{"compound": "Ne–La pair (neutral atoms, isolated)", "system": "most stable electronic state found, E = 0 for the dissociated atoms", "method": "scalar-relativistic LDA", "remark": "not checked against measurements", "interaction energy (1.1 Å apart) [eV]": 55.15, "interaction energy (1.2 Å apart) [eV]": 37.05, "interaction energy (1.3 Å apart) [eV]": 25.38, "interaction energy (1.4 Å apart) [eV]": 17.44, "interaction energy (1.5 Å apart) [eV]": 11.87, "interaction energy (1.6 Å apart) [eV]": 7.965}
{"compound": "an isolated pair of neutral Cr and Rb atoms", "system": "lowest electronic state found, relative to the separate atoms", "method": "scalar-relativistic ωB97M-V", "remark": "not checked against measurements", "interaction energy (0.25 Å apart) [eV]": 9282.8, "interaction energy (0.3 Å apart) [eV]": 6120.3, "interaction energy (0.35 Å apart) [eV]": 4171.2, "interaction energy (0.4 Å apart) [eV]": 2851.1, "interaction energy (0.45 Å apart) [eV]": 2021.3, "interaction energy (0.5 Å apart) [eV]": 1483.9}
{"compound": "He–Bi pair (neutral atoms, isolated)", "system": "most stable electronic state found, E = 0 for the dissociated atoms", "method": "scalar-relativistic r2SCAN", "remark": "not checked against measurements", "interaction energy (0.1 Å apart) [eV]": 10046.4, "interaction energy (0.125 Å apart) [eV]": 6831.9, "interaction energy (0.15 Å apart) [eV]": 4854.7, "interaction energy (0.2 Å apart) [eV]": 2710.5, "interaction energy (0.25 Å apart) [eV]": 1687.0, "interaction energy (0.3 Å apart) [eV]": 1125.4}
{"compound": "an isolated pair of neutral Ti and Xe atoms", "system": "lowest electronic state found, relative to the separate atoms", "method": "scalar-relativistic r2SCAN", "remark": "not checked against measurements; r2SCAN's free Ti atom has a configuration that isn't the lowest in CCSD(T)", "interaction energy (1.6 Å apart) [eV]": 20.96, "interaction energy (1.8 Å apart) [eV]": 10.32, "interaction energy (2 Å apart) [eV]": 4.940, "interaction energy (2.2 Å apart) [eV]": 2.270, "interaction energy (2.4 Å apart) [eV]": 0.981, "interaction energy (2.6 Å apart) [eV]": 0.384}
{"compound": "He–Ga pair (neutral atoms, isolated)", "system": "most stable electronic state found, E = 0 for the dissociated atoms", "method": "scalar-relativistic MP2", "remark": "not checked against measurements", "interaction energy (0.7 Å apart) [eV]": 52.42, "interaction energy (0.8 Å apart) [eV]": 32.39, "interaction energy (0.9 Å apart) [eV]": 20.32, "interaction energy (1 Å apart) [eV]": 13.02, "interaction energy (1.1 Å apart) [eV]": 8.568, "interaction energy (1.2 Å apart) [eV]": 5.801}
{"compound": "K–Mo pair (neutral atoms, isolated)", "system": "most stable electronic state found, E = 0 for the dissociated atoms", "method": "scalar-relativistic CCSD(T)", "remark": "not checked against measurements", "interaction energy (1.4 Å apart) [eV]": 26.16, "interaction energy (1.5 Å apart) [eV]": 17.87, "interaction energy (1.6 Å apart) [eV]": 12.28, "interaction energy (1.8 Å apart) [eV]": 6.119, "interaction energy (2 Å apart) [eV]": 3.080}
{"compound": "V–Br pair (neutral atoms, isolated)", "system": "most stable electronic state found, E = 0 for the dissociated atoms", "method": "scalar-relativistic ωB97M-V", "remark": "not checked against measurements", "interaction energy (0.6 Å apart) [eV]": 763.1, "interaction energy (0.7 Å apart) [eV]": 468.4, "interaction energy (0.8 Å apart) [eV]": 294.5, "interaction energy (0.9 Å apart) [eV]": 185.7, "interaction energy (1 Å apart) [eV]": 117.9, "interaction energy (1.1 Å apart) [eV]": 75.88}
{"compound": "He–Co pair (neutral atoms, isolated)", "system": "most stable electronic state found, E = 0 for the dissociated atoms", "method": "scalar-relativistic ωB97M-V", "remark": "not checked against measurements", "interaction energy (0.25 Å apart) [eV]": 759.3, "interaction energy (0.3 Å apart) [eV]": 491.6, "interaction energy (0.35 Å apart) [eV]": 329.5, "interaction energy (0.4 Å apart) [eV]": 228.1, "interaction energy (0.45 Å apart) [eV]": 162.7, "interaction energy (0.5 Å apart) [eV]": 119.2}